Computed values

r2SCAN-L predicts that ScZrPtPd (F-43m) has an average DOS within approximately ±0.2 eV of the Fermi level of 0.863 states/eV per atom and a mean Fermi velocity ⟨v$_F$⟩ of 4.358 10⁵ m/s.